compound; space group; functional; result
NbNiP; Pnma, No. 62; r²SCAN; "average frequency weighted by the Nb partial VDOS 187 cm-1; average frequency weighted by the Ni partial VDOS 195 cm-1; average frequency weighted by the P partial VDOS 337 cm-1"
MnPtTeO6; P-31c, No. 163; r²SCAN+U; "average frequency weighted by the Mn partial VDOS 170 cm-1; average frequency weighted by the Pt partial VDOS 204 cm-1; average frequency weighted by the Te partial VDOS 252 cm-1; average frequency weighted by the O partial VDOS 480 cm-1"
DyVO4; I41/amd; r²SCAN; "average frequency weighted by the Dy partial VDOS 135 cm-1; average frequency weighted by the V partial VDOS 434 cm-1; average frequency weighted by the O partial VDOS 436 cm-1"
Ti4N3; R-3m; r²SCAN; "average frequency weighted by the Ti partial VDOS 270 cm-1; average frequency weighted by the N partial VDOS 538 cm-1"
Co3InSnS2; R-3m, No. 166; r²SCAN; "phonon band center 218 cm-1; first-moment Debye temperature 419 K; largest gap in the phonon spectrum 35 cm-1; phonon zero-point energy EZP 40.6 meV/atom; isochoric specific heat capacity (298 K) 0.330 J/(g K)"
Cu3PSe4; I-42m, No. 121; r²SCAN; "average frequency weighted by the Cu partial VDOS 122 cm-1; average frequency weighted by the P partial VDOS 310 cm-1; average frequency weighted by the Se partial VDOS 155 cm-1"
La3CuSiS7; P63; r²SCAN; "average frequency weighted by the La partial VDOS 109 cm-1; average frequency weighted by the Cu partial VDOS 141 cm-1; average frequency weighted by the Si partial VDOS 393 cm-1; average frequency weighted by the S partial VDOS 241 cm-1"
Ca(OH)2; C2/c, No. 15; r²SCAN; "average frequency weighted by the Ca partial VDOS 215 cm-1; average frequency weighted by the O partial VDOS 349 cm-1; average frequency weighted by the H partial VDOS 1609 cm-1"
Ca5Sn2P6; Pbam, No. 55; r²SCAN; "average frequency weighted by the Ca partial VDOS 163 cm-1; average frequency weighted by the Sn partial VDOS 137 cm-1; average frequency weighted by the P partial VDOS 231 cm-1"
La2CrO6; C2/c, No. 15; r²SCAN; "average frequency weighted by the La partial VDOS 132 cm-1; average frequency weighted by the Cr partial VDOS 452 cm-1; average frequency weighted by the O partial VDOS 399 cm-1"
NiP; Pbca, No. 61; r²SCAN; "average frequency weighted by the Ni partial VDOS 206 cm-1; average frequency weighted by the P partial VDOS 302 cm-1"
Mg2GeSiN4; Pmn21; r²SCAN; "average frequency weighted by the Mg partial VDOS 349 cm-1; average frequency weighted by the Ge partial VDOS 276 cm-1; average frequency weighted by the Si partial VDOS 515 cm-1; average frequency weighted by the N partial VDOS 603 cm-1"
Cs2UO2Cl4; C2/m, No. 12; r²SCAN+rVV10; "average frequency weighted by the Cs partial VDOS 57 cm-1; average frequency weighted by the U partial VDOS 129 cm-1; average frequency weighted by the O partial VDOS 402 cm-1; average frequency weighted by the Cl partial VDOS 149 cm-1"
Na2UO2(BO3); Cmcm, No. 63; r²SCAN+U; "average frequency weighted by the Na partial VDOS 158 cm-1; average frequency weighted by the U partial VDOS 145 cm-1; average frequency weighted by the B partial VDOS 900 cm-1; average frequency weighted by the O partial VDOS 426 cm-1"
Mg2HgZnSe4; I-42m, No. 121; r²SCAN+rVV10; "average frequency weighted by the Mg partial VDOS 252 cm-1; average frequency weighted by the Hg partial VDOS 60 cm-1; average frequency weighted by the Zn partial VDOS 144 cm-1; average frequency weighted by the Se partial VDOS 145 cm-1"
TiSnGeO6; P-31c; r²SCAN; "average frequency weighted by the Ti partial VDOS 318 cm-1; average frequency weighted by the Sn partial VDOS 195 cm-1; average frequency weighted by the Ge partial VDOS 272 cm-1; average frequency weighted by the O partial VDOS 484 cm-1"